Computed values

- SiC (#216), substitutional V on the Si site at the Si core of a Lomer dislocation, Burgers vector 1/2⟨110⟩, line along ⟨110⟩, glide plane (001), core structure: 5/7 ring, one defect per 12.3 Å of line: HSE06 on r²SCAN geometries (remark: not checked against measurements; the crystal between the cell's cores is strongly sheared) thermodynamically stable defect charge state at the core, midgap Fermi level 0.00 e, ground-state charge of the defect in bulk material away from the dislocation, EF at the middle of the band gap 1 e, +1/0 charge-state transition energy at the dislocation core, referenced to the bulk valence band edge 0.72 eV, 0/-1 charge-state transition energy at the dislocation core, referenced to the bulk valence band edge 1.71 eV, (+1/0) transition level above the bulk valence band maximum for the defect in bulk material 1.16 eV, (0/-1) transition level above the bulk valence band maximum for the defect in bulk material 2.08 eV